{"formula": "Cd4SnSe5", "sg": "I4/mmm", "case": "+1.5% uniaxial strain along [110]", "xc": "r²SCAN", "average DOS within approximately ±0.2 eV of the Fermi level [states/eV per atom]": 0.117, "energy difference ΔE with respect to the unstrained lattice [meV per atom]": 1.131, "σ_uniaxial (tensile > 0) [GPa]": 1.232}